Calculations on hexagonal Li2TaNbS4 [P-6m2, #187] with DFT-r2SCAN yield a cohesive energy with SOC of 5.07 eV atom⁻¹. With DFT-r2SCAN, we obtain for cubic TaCoIrAl [F-43m, #216] a cohesive energy with SOC of 6.25 eV atom⁻¹. Calculations on Li3OsO4 [P2/c] with DFT-r2SCAN yield a cohesive energy with SOC of 4.78 eV atom⁻¹. With DFT-r2SCAN, we obtain for trigonal CaHfWO6 [P-31c, #163] a cohesive energy with SOC of 6.71 eV atom⁻¹. Calculations on monoclinic C10H8N8Pt [C2/c, #15] with r²SCAN+rVV10 yield a cohesive energy with SOC of 5.03 eV atom⁻¹. With DFT-r2SCAN, we obtain for rhombohedral K2TiW3O12 [R-3m, #166] a cohesive energy with SOC of 6.02 eV atom⁻¹. Calculations on cubic YIrZn4 [F-43m, #216] with DFT-r2SCAN yield a cohesive energy with SOC of 3.21 eV atom⁻¹. Calculations on Sc2IrAl3 [P63/mmc] with DFT-r2SCAN yield a cohesive energy with SOC of 5.07 eV atom⁻¹. With DFT-r2SCAN, we obtain for monoclinic Na2HfSi4O11 [C2/c, #15] a cohesive energy with SOC of 6.25 eV atom⁻¹. Calculations on orthorhombic CaZr2IrO8 [Cmmm, #65] with DFT-r2SCAN yield a cohesive energy with SOC of 6.14 eV atom⁻¹. Calculations on orthorhombic Rb2Pt(CN)4 [Imma, #74] with DFT-r2SCAN yield a cohesive energy with SOC of 5.38 eV atom⁻¹. With DFT-r2SCAN, we obtain for triclinic CuZn2WO6 [P1, #1] a cohesive energy with SOC of 4.83 eV atom⁻¹.